First-principles data

crystal  symmetry  theory  density of states within about 0.4 eV of the Fermi energy [states/eV per atom]
Al<sub>2</sub>WTi<sub>4</sub>C<sub>3</sub>  R3m, No. 160  AM05  0.353